Calculated properties

D019 Mn3Ge | DFT-LDA | total magnetic moment per atom: 1.59 Bohr magnetons per atom [experiment: Mn3Ge (D0_22, I4/mmm): saturation moment per atom = 0.23 μB (298 K, composition Mn3.4Ge)]
CsNa2NbSe4 in I-42m, tetragonal | r²SCAN | softest optical mode frequency at q = 0 (negative if unstable): 38.71 cm^-1
YScTl2S4 in P2/m, monoclinic | GGA-PBEsol | electron effective mass m*: 0.80 mₑ
La2PdAs2 in P63/mmc, hexagonal, (0001) biaxial strain, ε = +2% | optB88-vdW | DOS within ~0.2 eV of EF: 0.149 states/eV per atom
AlGaNb2O8 in Cm, monoclinic | evGW@r²SCAN | calculated electronic band gap: 6.28 eV
VMoNi8 in P4/m, tetragonal, +1.6% strain along the [100] axis, no transverse cell relaxation | PET-OMat-S (machine-learned potential) | strain energy per atom: 2.680 meV atom⁻¹ | tension-positive uniaxial stress: 4.596 GPa
CoCu in P-3m1, trigonal, at a pressure of 15 GPa | rSCAN | calculated electronic band gap: 0.00 eV
RbNbS3 in Amm2, orthorhombic | PET-OMAD-S (machine-learned potential) | bulk modulus B0: 43 GPa
Cr5Ge3C in P63/mcm, hexagonal, uniaxially strained by -1.2% along [0001] | PET-OMat-S (machine-learned potential) | volume: 12.0 Å3/atom
ordered Mg0.25Zn0.75Se in P-4m2, tetragonal, in the CdZn3Se4 lattice | GGA-PBEsol | elastic constant C33: 75.93 GPa | elastic constant C44: 31.50 GPa | Poisson's ratio νH in the Hill approximation: 0.310 | speed of sound (longitudinal, polycrystalline): 4.312 km/s | S-wave velocity of the polycrystalline material: 2.260 km/s | Debye temperature from elastic constants: 261.8 K
Pb5CdSeTe5 in P3m1, trigonal, (0001) biaxial strain, ε = -1.6% | HSE | volume: 32.0 Å3/atom
CrBO4 in I-4, tetragonal | r²SCAN+rVV10 (remark: doubtful) | reciprocal of the direction-averaged inverse hole effective mass: 3.462 mₑ
A15 V3Al | HSE | calculated electronic band gap: 0.00 eV [experiment: band gap = 0 eV (A15, a metal, no gap)]
MoMnFeZn in F-43m, cubic | MACE-MPA-0 (machine-learned potential) | volume: 13.1 Å3/atom
HfTiNbGa in P4mm, tetragonal | HSE | bulk modulus B0: 125 GPa
Heusler MnNi2Sb in Fm-3m, cubic | PET-OMat-S (machine-learned potential) | ΔEf: -0.13 eV/atom